{"formula": "solid Ta(C19H33N3)(NMe2)3 (C19H33N3 has SMILES C1CCC(N=C([N-]C2CCCCC2)[N-]C2CCCCC2)CC1)", "case": "molecular crystal, space group P-1, 2 formula units per primitive cell", "xc": "rev-vdW-DF2", "mean Ta–N bond distance [angstrom]": 2.038, "shortest non-bonded C...H distance between molecules [angstrom]": 2.52, "closest approach of hydrogen atoms in different molecules [angstrom]": 2.08, "shortest non-bonded N...H distance between molecules [angstrom]": 2.67}